{"compound": "Si(111) terminated with one F per outermost Si atom", "system": "etch step (*Si)3SiF + CF2(g) → (*Si)2SiF-CF2-*Si (CF2 inserting into the Si-Si back bond), lateral cell area of 1.15 nm²", "method": "rev-vdW-DF2//r2SCAN+rVV10", "remark": "r2SCAN+rVV10 missed its lab check on barriers", "activation barrier relative to the adsorbed state [eV]": 0.17, "ETS relative to the separated reactants [eV]": 0.04, "Ea,rev [eV]": 1.03, "effective barrier, defined as the largest rise from any state to a later state [eV]": 0.17}
{"compound": "Ge(110) with a single hydrogen atom chemisorbed on each first-layer germanium atom", "system": "etch step (*Ge)(*GeH)2GeH + H2O(g) → (*Ge)(*GeH)2Ge(OH) + H2(g) (H2O replacing H), periodic slab with a lateral area of 1.36 nm²", "method": "r2SCAN+rVV10", "remark": "this method missed its lab check on barriers", "activation barrier relative to the adsorbed reactants [eV]": 1.75, "ETS (relative to separated reactants) [eV]": 1.61, "reverse barrier height measured from the adsorbed product state [eV]": 1.71, "overall reaction barrier, taken as the greatest climb from any state to a later one on the energy profile including desorption [eV]": 1.75}